Computed values

* Co5Pt3Ni6 [P3m1]: EAM (force field) elastic modulus C44 57.18 GPa, Poisson's ratio from the Hill-averaged bulk and shear moduli 0.354
* LaCuAlSi2 [I-4m2]: PET-OMat-S (machine-learned potential) elastic modulus C44 32.92 GPa, Poisson's ratio from the Hill-averaged bulk and shear moduli 0.332, longitudinal sound speed in the polycrystalline material 5.210 km s⁻¹, polycrystalline shear wave velocity 2.611 km s⁻¹, Debye characteristic temperature from elastic data 331.5 K
* MnFe3CoNi [P4mm]: MACE-MPA-0 (machine-learned potential) elastic modulus C44 115.6 GPa, Poisson's ratio from the Hill-averaged bulk and shear moduli 0.288, longitudinal sound speed in the polycrystalline material 5.354 km s⁻¹, polycrystalline shear wave velocity 2.920 km s⁻¹, Debye characteristic temperature from elastic data 431.8 K
* 1T-ZrS2 [P-3m1]: rVV10 elastic modulus C44 9.81 GPa, Poisson's ratio from the Hill-averaged bulk and shear moduli 0.241
* In2Ga3As4Sb [I-4m2]: DFT-PBEsol elastic modulus C44 36.48 GPa, Poisson's ratio from the Hill-averaged bulk and shear moduli 0.283, HV (empirical estimate) 4.504 GPa, longitudinal sound speed in the polycrystalline material 4.233 km s⁻¹, polycrystalline shear wave velocity 2.329 km s⁻¹, Debye characteristic temperature from elastic data 260.9 K
* TaIr2 [I41/amd]: PET-OMat-S (machine-learned potential) elastic modulus C44 127.1 GPa, Poisson's ratio from the Hill-averaged bulk and shear moduli 0.298, longitudinal sound speed in the polycrystalline material 4.832 km s⁻¹, polycrystalline shear wave velocity 2.591 km s⁻¹, Debye characteristic temperature from elastic data 345.4 K
* Cd6S2Se3Te [P31m]: Stillinger-Weber (force field) elastic modulus C44 29.45 GPa, Poisson's ratio from the Hill-averaged bulk and shear moduli 0.254, longitudinal sound speed in the polycrystalline material 4.175 km s⁻¹, polycrystalline shear wave velocity 2.399 km s⁻¹, Debye characteristic temperature from elastic data 262.4 K
* In3Al2P3Sb2 [R3m]: PET-OMat-S+D3(BJ) (machine-learned potential) elastic modulus C44 23.15 GPa, Poisson's ratio from the Hill-averaged bulk and shear moduli 0.302, HV (empirical estimate) 3.998 GPa, longitudinal sound speed in the polycrystalline material 4.521 km s⁻¹, polycrystalline shear wave velocity 2.409 km s⁻¹, Debye characteristic temperature from elastic data 267.9 K
* SrPbSe2 [P4/mmm]: PET-MAD-S 1.6 (machine-learned potential) elastic modulus C44 18.20 GPa, Poisson's ratio from the Hill-averaged bulk and shear moduli 0.258, longitudinal sound speed in the polycrystalline material 3.689 km s⁻¹, polycrystalline shear wave velocity 2.106 km s⁻¹, Debye characteristic temperature from elastic data 223.9 K
* Mg4TiPt5 [P4/mmm]: PET-OMAD-S (machine-learned potential) elastic modulus C44 82.66 GPa, Poisson's ratio from the Hill-averaged bulk and shear moduli 0.308, longitudinal sound speed in the polycrystalline material 4.149 km s⁻¹, polycrystalline shear wave velocity 2.186 km s⁻¹, Debye characteristic temperature from elastic data 292.8 K
* WPd4 [I4/m]: EAM (force field) elastic modulus C44 58.95 GPa, Poisson's ratio from the Hill-averaged bulk and shear moduli 0.397, longitudinal sound speed in the polycrystalline material 3.979 km s⁻¹, polycrystalline shear wave velocity 1.647 km s⁻¹, Debye characteristic temperature from elastic data 222.3 K
* ordered Ga0.5Al0.5Sb [I-42d]: PET-OMAD-S+D3(BJ) (machine-learned potential) elastic modulus C44 37.47 GPa, Poisson's ratio from the Hill-averaged bulk and shear moduli 0.281, HV (empirical estimate) 4.257 GPa, longitudinal sound speed in the polycrystalline material 4.270 km s⁻¹, polycrystalline shear wave velocity 2.358 km s⁻¹, Debye characteristic temperature from elastic data 258.1 K; vs lab value: Ga0.5Al0.5Sb (alloy, F-43m): Knoop hardness = 335 kgf/mm² (polycrystal)